PtSe (P42/m, no. 84) by sX-LDA => theoretical minimum direct band gap 0.968 eV
CaNbRh2, slab model of the (110) surface, thickness t ≈ 9 Å (ordered-cell indices), Sr substitution at the outermost Ca sites by PBEsol => average DOS within approximately ±0.2 eV of the Fermi level 0.797 states/eV per atom
infinite-layer CuO2Sr (P4/mmm, no. 123), substitutional Ce impurity at the Sr site, 1-in-8 replacement by PBEsol (remark: doubtful) => average DOS within approximately ±0.4 eV of the Fermi level 0.238 states/eV per atom
Sc2NiAl8 (P4/mmm), neutral Ni-on-Sc antisite, 44-atom cell by r2SCAN => average DOS within approximately ±0.4 eV of the Fermi level 0.310 states/eV per atom
B2 nickel monoaluminide (Pm-3m, no. 221), substitutional Ag impurity at the Al site, 1-in-16 replacement by LAK => average DOS within approximately ±0.4 eV of the Fermi level 0.468 states/eV per atom
HfSe2TaTe4Zr (Cm, no. 8) by PET-OMat-S (machine-learned potential) (remark: doubtful: it includes the strain energy of another functional's geometry) => heat of formation -0.83 eV atom⁻¹
In4Ni3 (C2/m, no. 12), (110) surface, 7.8 Å slab by r2SCAN => electron work function 4.23 eV
Sc3Ir2Cu (P4/mmm) by PET-OMAD-S (machine-learned potential) => incompressibility 129 GPa
Y5Ag (P4/mmm) by BLYP (remark: doubtful: it includes the strain energy of another functional's geometry) => heat of formation -0.10 eV atom⁻¹
strontium thioaluminate (SrAl2S4) (Cccm, no. 66), neutral vacant S site (site 2 of 2), supercell size: 28 atoms, reference: pure elements by r2SCAN => energy of formation 4.05 eV
Ga3Ge2IrMg3 (P-62m, no. 189) by PBEsol => minimum optical phonon frequency ω_min at the Γ point (imaginary modes negative) 90.97 cm-1
TaNb7N5 (Amm2), neutral Nb vacancy (site 1 of 4), 26-atom cell by HSE06 => average DOS within approximately ±0.4 eV of the Fermi level 0.382 states/eV per atom
vanadium diselenide (VSe2) (P63/mmc, no. 194) by HSE06+D3(BJ) => magnetic moment 0.35 μ_B/atom
ordered In0.2Ga0.8As (I-4m2, no. 119), substitutional S impurity at the As site (site 2 of 3), 1-in-15 replacement by HSE06 => theoretical widest DOS gap near the Fermi level E_F 0.793 eV, theoretical gap between the highest occupied and lowest unoccupied levels 0.000 eV [observed: In0.2Ga0.8As (alloy, F-43m): band gap = 1.13 eV (film, 300 K, direct, epitaxial single crystal on (100) GaAs, n = 1e17 to 1e18 cm-3, electroreflectance)]
C2NTi6 (P42/mnm, no. 136), (001) surface, 9.2 Å slab by PET-OMAD-S (machine-learned potential) => surface energy γ 3.06 J/m2
GdAuCu4 (F-43m), neutral C interstitial, 24-atom cell, from the pure elements by r2SCAN (remark: doubtful: it includes the strain energy of another functional's geometry) => energy of formation 2.69 eV